DFT results

formula & space group & case & theory & result \\
\hline
Zn$_{2}$AuInO$_{4}$ & No. 160 & temperature: 300, doping: 20 & r²SCAN & complexity factor (n-type, 10²⁰ carriers/cm³, 300 K) 0.8; ratio of the maximum n-type power factor along the best axis to the worst-axis power factor at the same carrier concentration and 300 K 1.4; complexity factor N$_{v}$*K* at a hole doping level of 10²⁰ cm⁻³ and T = 300 K 11.8; ratio of the maximum p-type power factor along the best axis to the worst-axis power factor at the same carrier concentration and 300 K 1000; two-signed thermopower at 300 K 0.0 μV K⁻¹ \\
Hg$_{2}$GeSe$_{4}$ & No. 227 & - & r2SCAN+rVV10 & formation enthalpy -0.1 eV atom⁻¹ \\